First-principles data

| compound | space group | case | theory | remark | result |
|---|---|---|---|---|---|
| hydroxylated wurtzite ZnO(0001), with 5.6 bridging OH per nm² | - | reaction O-ZnEt* → O-ZnH* + CH2=CH2 (β-hydride elimination; following O-H* + ZnEt2 → O-ZnEt* + C2H6; the grafted Zn is bonded to one O and one OH of the surface), 1.08 nm² cell | ωB97M-V//r2SCAN+rVV10 | not checked against measurements; the polar slab has an unscreened field | activation energy barrier (Ea) 1.95 eV; activation energy of the reverse reaction starting from the adsorbed products 0.90 eV |
| C40 MoSi2 | - | interstitial Cu atom | HSE06 | this charge state isn't settled | shortest Cu–Si separation, defect charge -1 2.08 Å |
| an O vacancy near the interface of amorphous Al2O3 on amorphous InGa3Zn2O8 | - | 5.1 Å into the amorphous Al2O3 from interface 2, total charge +1, reaction: H in the O vacancy → the vacancy + H on a nearby anion | HSE06 | one path at one site in one model; the products have a lower arrangement; not checked against measurements | reverse barrier 0.25 eV; ΔE = E_final − E_initial 1.65 eV |
| ZrB2 | P6/mmm, No. 191 | interstitial W atom | r²SCAN | not checked against measurements; may not be converged with the cell's size; it pushes an atom of B off its site | solution energy of W relative to bulk W 12.65 eV |
| bare α-Al2O3(0001) | - | C atom (bonded to 3 H and N; one of 4 alike) of intact adsorbed SiMe2(NMe2)2, coverage 0.73 per nm² | HSE06 ΔSCF on r2SCAN+rVV10 geometries | not checked against measurements; at best metastable, as a reacted form is lower | C 1s core-level shift with respect to C bound to 3 H and N in gaseous bis(dimethylamino)dimethylsilane 0.42 eV |
| gas-phase reaction SiH3(vinyl) → SiH4 + C2H2 | - | - | transition-state theory on r2SCAN-D4//PBE0-D3(BJ) | not checked against measurements | log10 of the HPL rate constant k∞ in s⁻¹ at 200 °C -28.2; log10 of the HPL rate constant k∞ in s⁻¹ at 300 °C -20.9; log10 of the HPL rate constant k∞ in s⁻¹ at 400 °C -15.7 |
| wurtzite GaN | - | interstitial Mo atom, net spin 3 μB at charge +3 and 2 μB at charge +2 | HISS | such values missed their lab check | relaxation energy in charge state +3, from the equilibrium geometry of charge state +2 0.78 eV; S (q = +3, from the q = +2 geometry) 22; effective vibrational energy ħΩ of the charge +3 state along the +3/+2 configuration coordinate 31 meV; relaxation energy in charge state +2, from the equilibrium geometry of charge state +3 0.76 eV; S (q = +2, from the q = +3 geometry) 22; effective vibrational energy ħΩ of the charge +2 state along the +3/+2 configuration coordinate 31 meV |
| HfZrO4 | Cmmm, No. 65 | F replacing O, on the 4g site with 1 Hf + 2 Zr neighbours at a mean 2.10 Å, in the growth that favours it most, with chemical potentials relative to the elements of -4.97 eV for F and -5.42 eV for O | r2SCAN with HSE06 band edges + a polaron self-interaction correction | the host itself is unstable; the chemical potentials are unsure; not checked against measurements | formation energy E_f of the defect with charge 0 for a Fermi level at the top of the valence band 0.60 eV |
| a single Mo adatom on Cu(111) with Mg in a quarter of its top layer | - | - | GGA-PBEsol | the same calculation in r2SCAN+rVV10 missed its lab check on metal adatoms; the added element's arrangement is assumed | energy of adsorption from the free atom (negative for stable adsorption) -3.212 eV |
| bare Ru(0001) | - | tetrakis(dimethylamido)hafnium adsorbed on a full inhibitor layer of bis(dimethylamino)dimethylsilane (bound by SiMe2(NMe2)2 → SiC6H17N2* + ½ H2; 1.9 per nm²), less one molecule per cell,, 1.57 nm² cell | r2SCAN+rVV10 | not checked against measurements | adsorption energy of the intact molecule, negative when bound -1.20 eV |
| amorphous SiO2 surface with an OH density of 4.1 nm⁻² | - | reaction O-H* + Ru(PhEt)(Et-chd) → O-Ru(Et-chd)(PhEt·H)* (Ru(PhEt)(Et-chd) = (1-ethyl-1,4-cyclohexadiene)(ethylbenzene)ruthenium), 1.45 nm² cell | rev-vdW-DF2//r2SCAN+rVV10 | not checked against measurements; one patch of a glass that a learned potential made; the slab has a lower form | reaction energy from the separated reactants to the adsorbed products -0.82 eV |
| Mg3Pd | P63cm, No. 185 | r2SCAN structure | PBEsol + Boltzmann transport with a constant mean free path | the same calculation in r2SCAN missed its lab check | weak-field ordinary Hall coefficient at 295 K with the magnetic field along the a axis 0.952 ×10⁻¹⁰ m³/C; low-field ordinary Hall coeff. (295 K, B ∥ c, n-type negative) -1.11 ×10⁻¹⁰ m³/C; ordinary ⟨RH⟩ (295 K, B → 0, orientation average) 0.265 ×10⁻¹⁰ m³/C |
| second transition state in the aqueous cleavage of the Hf-N bond of Hf(NH2)3-NHHf(NH2)3 (a cluster model of a nitrogen-rich nitride of Hf) by HF | - | 3 further explicit waters, etchant at 1 mol/L, a path on which the metal first binds the new group; at this point: Hf-N breaks | B3LYP-D4/C-PCM | - | hafnium–nitrogen separation along the bond to the leaving group 3.648 Å; unsigned wavenumber of the imaginary mode 72 cm^-1 |
| non-polar orthorhombic HfO2 (space group Pbcn) co-doped with 3.12 cat.% La and 3.12 cat.% Ta | - | stress-free, one quasi-random Hf30LaTaO64 cell | GGA-PBEsol | not checked against measurements | minimum pseudocubic lattice parameter 4.926 Å; pseudocubic lattice parameter bpc, with apc ≤ bpc ≤ cpc 5.209 Å; length of the longest pseudocubic cell edge 5.715 Å |
| wurtzite AlN with Nd on 25% of the cation sites | - | stress-free, one quasi-random Al36Nd12N48 cell | r2SCAN+rVV10 | the same calculation in HSE06 missed its lab check; 4f levels left out | computed Eg (counting any defect levels) 2.7 eV |
| gaseous OBr2 | - | name: oxygen dibromide | ωB97M-V//ωB97X-D3(BJ) | not checked against measurements; spin-contaminated | vertical photodetachment energy of the anion 3.51 eV |